Calculated properties

orthorhombic CoRh2Ir (Pmmm) by DFT-r2SCAN -> enthalpy of formation 0.03 eV/atom
tetragonal HfZr2Ga9 (P4/mmm) by DFT-r2SCAN -> enthalpy of formation -0.44 eV/atom